DFT results

SevenNet-l3i5 (machine-learned potential) gives a sheet of WSeTe a mean in-plane stiffness (2D Young's modulus) of 58.48 N/m. PET-OMat-S (machine-learned potential) predicts that ZnCdAl (P4mm) (under uniaxial strain of -1% in the [110] direction) has a cell volume per atom of 19.2 Å³ per atom. In experiments on LiTaO3 (trigonal, R3c), the bulk modulus is 126.36 GPa (298 K, Hill average of measured adiabatic single-crystal elastic constants). PET-OMAD-S+D3(BJ) (machine-learned potential) gives LiTaO3 (P4/mbm) a B0 of 163 GPa. DFT (PBEsol) gives La2Au2GeIn (P3m1) (under uniaxial strain of +1% in the [1-100] direction) a DOS near EF (about ±0.2 eV) of 0.716 states/eV per atom, a strain energy of 0.478 meV/atom and a uniaxial stress (tension positive) of 0.563 GPa. DFT (PBEsol) gives Si2CGe (P3m1) (+1.6% uniaxial strain along [11-20]) a calculated E_gap of 0.00 eV. PET-OMat-S (machine-learned potential) gives CoPtPdNi (Pm) a cell volume per atom of 13.3 Å³ per atom. PET-OMat-S (machine-learned potential) gives ZrTiSi2 (Pmn2_1) (+2% biaxial (010) strain at constant perpendicular cell length) a strain energy of 13.24 meV/atom and an average in-plane stress (tensile positive) of 6.241 GPa. DFT (PBEsol) gives Ni2NBr (P3m1) a DOS near EF (about ±0.2 eV) of 0.955 states/eV per atom.